formula  space group  system  method  remark  result
tantalum nitride  P-62m  Si impurity, Δμi ≤ 0 and vacancy E_f ≥ 0 as the only bounds on the rich limits, no limits from other compounds  RPBE on r2SCAN geometries  the same calculation in r2SCAN missed its lab check; may not be converged with the cell's size; this route is in doubt  equilibrium activation energy Q for diffusion via Ta vacancies in the Ta-rich limit, measured from its lowest-energy site 6.16 eV; equilibrium Ea for Ta-vacancy-assisted diffusion from the ground-state site, N-rich 4.19 eV
lone strontium atom on a free-standing one-layer 1H-WS2 membrane with a top-side S vacancy dimer  -  -  r2SCAN+rVV10  this method missed its lab check  adsorption energy at the most stable site, relative to the isolated atom (positive = bound) 4.11 eV; penetration transition-state energy vs. free atom 5.16 eV; most favourable site energy per Sr atom relative to bulk Sr -2.13 eV; saddle-point energy for Sr permeation through the sheet, relative to bulk Sr 7.14 eV; energy of the lowest-energy site referenced to the adatom on the pristine sheet -2.85 eV; relative energy of the pass-through transition state (zero: adatom on pristine sheet) 6.42 eV
amorphous InGaZnO4 generated with a cooling rate of 3 K/ps  -  H atom (neighbours Zn at 1.82 Å (which has 4 O), In at 1.93 Å (4 O); nearest O at 2.53 and 2.54 Å) at an O vacancy with one H 2.2 Å away (charge -1; as H on metal; the missing O was bonded to 1 In, 1 Ga and 2 Zn; the metals nearest to the vacant site are Ga at 1.7 Å, Zn at 1.8 Å, Zn at 2.3 Å, In at 2.4 Å and Zn at 2.9 Å)  HSE06 on r2SCAN geometries  such values missed their lab check, which had only other elements; a learned potential made the glass; metals trap two of the electrons, and in HSE06 such forms are almost never as stable as charge +1  ²H quadrupole coupling constant C_Q -0.031 MHz; EFG tensor asymmetry 0.83
SiH3SiH2 on EtCp-covered Co/Si-terminated CoSi(100) (1.9 EtCp per nm²)  -  slab cell with a surface area of 1.56 nm²  optB88-vdW//rev-vdW-DF2  the same calculation in rev-vdW-DF2 missed its lab check on clean surfaces  reaction energy of formation from gaseous SiH4 and gaseous H2 -2.17 eV